Formula, Space group, Case, Method, Remark, "Lowest principal value of the force dipole tensor at defect charge q = -2, Fermi level at the top of the valence band (positive when it dilates the crystal) [eV]", "Middle eigenvalue of the elastic dipole tensor, charge state -2, E_F at the valence band maximum (positive for lattice expansion) [eV]", "Highest elastic dipole principal value for the defect with charge -2, Fermi level at the top of the valence band (expansion positive) [eV]"
polar orthorhombic hafnium(IV) oxide, Pca2_1, "hydrogen-hydrogen pair (H_i–H_i), lowest-energy configuration for each charge state", HSE, not checked against measurements, -1.0, 10.4, 18.9